Pb$_{7}$SnSe$_{8}$ (space group P$\bar{1}$), neutral Se monovacancy (VSe) (site 3 of 4), 32-site supercell, all Δμ = 0 relative to the elemental phases
functional: HSE06
remark: doubtful
E$_{f}$: 2.39 eV

Mo$_{7}$Ni (space group Im$\bar{3}$m), neutral Mo monovacancy (VMo) (next to 8 Mo), Mo-rich case, periodic cell with 32 atoms
functional: TM
remark: doubtful: it includes the strain energy of another functional's geometry
E$_{f}$: 3.19 eV

Ta$_{5}$BGe$_{3}$ (space group P6$_{3}$/mcm), neutral interstitial C (C$_{i}$), 36-site supercell, all Δμ = 0 relative to the elemental phases
functional: HSE06
remark: doubtful: it includes the strain energy of another functional's geometry
E$_{f}$: 2.69 eV

TiFe$_{4}$In (space group F$\bar{4}$3m), neutral antisite Fe on the Ti sublattice (FeTi), 24-site supercell, all Δμ = 0 relative to the elemental phases
functional: PET-OMat-S (machine-learned potential)
E$_{f}$: 1.78 eV

W$_{2}$Mo$_{2}$S$_{5}$Te$_{3}$ (space group P3m1), neutral Te monovacancy (VTe) (site 2 of 3), 48-site supercell, all Δμ = 0 relative to the elemental phases
functional: rVV10
E$_{f}$: 1.66 eV

Ta$_{2}$WMo$_{2}$ (space group Fmm2), neutral Ta monovacancy (VTa) (next to 4 Mo and 4 Ta), 35-site supercell, all Δμ = 0 relative to the elemental phases
functional: BEEF-vdW
remark: doubtful: it includes the strain energy of another functional's geometry
E$_{f}$: 3.64 eV

TaNbCN (space group P6$_{3}$mc), neutral N monovacancy (VN), 32-site supercell, all Δμ = 0 relative to the elemental phases
functional: optB88-vdW
remark: doubtful: it includes the strain energy of another functional's geometry
E$_{f}$: 3.24 eV

GaAlSe$_{3}$, neutral antisite Al on the Ga sublattice (AlGa) in a sheet, 30-site supercell, all Δμ = 0 relative to the elemental phases
functional: HSE06
E$_{f}$: -0.71 eV